According to r2SCAN meta-GGA, LaMn₆Sn₆ in P6/mmm, #191 has an E_f of -0.2 eV/atom. At the r2SCAN meta-GGA level, the (301) Pd₈Bi surface in I4/mmm, #139 (remark: on (301), next to Pd) shows a r2SCAN H₂S* dissociation barrier of 0.11 eV, a H₂S dissociated-state energy with the fragments next to each other (r2SCAN meta-GGA) of -1.80 eV and an ETS(H₂S dissociation, r²SCAN) of -0.708 eV. According to the Bethe-Salpeter equation (on r2SCAN's bands), K₄SiSe₄ in P4₂/nmc, #137 (gap: HSE06) has a S1 exciton binding energy (BSE) of 0.836 eV, an energy separation from S1 to the first bright excitonic state of 586 meV, an energy of the first non-dark singlet exciton relative to the lowest singlet of 140 meV, a total oscillator strength f_tot of the first bright exciton of 0.08 per nm³, a lowest bright exciton oscillator strength for optimally polarised light of 0.1 per nm³ and a ΔEST of 270.5 meV. According to r2SCAN meta-GGA, Ag₂CdSiS₄ in I4̄2m, #121 has a net spin moment of 0.0 μ_B/atom. At the r2SCAN meta-GGA level, Hf2ReGa in P4/mmm shows a shear modulus of 95 GPa and a Young's modulus (Y) of 239 GPa. According to the study of a defect (r2SCAN, against HSE06's band edges, with one trapped carrier's self-interaction removed), a Na-on-Mg substitution in MgZnO₂ in P3m1, #156 has a ΔHf of the defect at EF = E_VBM + Eg/2 in its most favorable growth limit of 0.76 eV. At the r2SCAN meta-GGA level, the (131) BaLaGa₃O₇ surface in Cmm2, #35 shows an E_surf of 1.1 J m-2. According to r2SCAN meta-GGA, Mg₂HgS₃ in Fdd2, #43 has a volumetric mass density of 4.04 g/cc, an energy relative to competing phases of 34 meV atom⁻¹ and a cohesive energy (E_coh) of 3.29 eV/atom.